Calculated properties

At the r2SCAN+rVV10 level, NSe₂ (space group P1) shows a me* at 6° from b of 0.40 m_e, an electron effective mass me* at 6° from a of 0.59 m_e and an electron effective mass perpendicular to the ab plane of 41 m_e.